{"compound": "As2BaO8Pt", "space_group": "C2/m", "system": "point defect Sb_As, 1 in 6", "method": "BLYP", "calculated widest gap near the Fermi level [eV]": 1.419, "calculated gap between filled and empty levels [eV]": 1.419}
{"compound": "GePd2", "space_group": "I4/mmm", "system": "point defect Ga_Ge, 1 in 8", "method": "PBEsol", "substitution energy [eV]": -0.1}
{"compound": "PtB", "space_group": "P-3m1", "system": "(11-20) surface, 4.6 Å film", "method": "PET-OMat-S (machine-learned potential)", "surface energy [J/m²]": 1.6}
{"compound": "(11-20) IrKS2 surface", "space_group": "R-3m", "system": "5.6 Å film", "method": "mBEEF", "work function [eV]": 3.7}
{"compound": "Ni2Pt", "system": "(010)-oriented film, about 11 Å thick", "method": "r2SCAN", "work function [eV]": 5.3}
{"compound": "(100) CoLaSr surface", "space_group": "Cmcm", "system": "7.8 Å film", "method": "PBEsol", "work function [eV]": 2.6}
{"compound": "(100) HfP3Y2 surface", "space_group": "I4/mmm", "system": "11.6 Å film", "method": "HSE06", "work function [eV]": 3.4}
{"compound": "La2Ru2GeSi", "space_group": "P4mm", "system": "Pb substituting for Si, 1 in 4", "method": "r2SCAN", "density of states within about 0.4 eV of the Fermi level [states/eV per atom]": 0.668}
{"compound": "Mg5Zr4", "space_group": "I4/mmm", "method": "SG4", "energy of formation [eV per atom]": 0.0}
{"compound": "Ti3AgCu4", "space_group": "Pmm2", "system": "neutral Ti vacancy (next to 2 Ag, 7 Cu and 3 Ti), 32-atom cell", "method": "rev-vdW-DF2", "density of states within about 0.4 eV of the Fermi level [states/eV per atom]": 0.860}
{"compound": "ReSe4Zr", "space_group": "C2/m", "system": "two-dimensional crystal, 2 layers", "method": "r2SCAN", "calculated band gap [eV]": 0.0}
{"compound": "(11-20) AlGeN2Ti4 surface", "space_group": "P-6m2", "system": "6.0 Å film", "method": "HISS", "density of states within about 0.2 eV of the Fermi level [states/eV per atom]": 0.324}
{"compound": "MgSeO4", "space_group": "I-4", "system": "N substituting for O, 1 in 16", "method": "TPSS", "net spin moment of the cell [μB]": 1, "largest spin moment on one atom [μB]": 0.577}
{"compound": "Ga15NiSb16", "space_group": "I-43m", "method": "HSE06", "calculated gap between filled and empty levels [eV]": 0.000, "largest spin moment on one atom [μB]": 0.878}
{"compound": "Au3Ba2Ga4Pd", "space_group": "P-4m2", "system": "neutral point defect V_Ga (site 1 of 3), 30-atom cell", "method": "HSE06", "density of states within about 0.4 eV of the Fermi level [states/eV per atom]": 0.477}
{"compound": "As2Ga3Sb", "space_group": "R3", "system": "neutral point defect V_Ga (site 4 of 4), 24-atom cell, from the pure elements", "method": "AM05", "remark": "doubtful: it includes the strain energy of another functional's geometry", "defect formation energy [eV]": 2.7}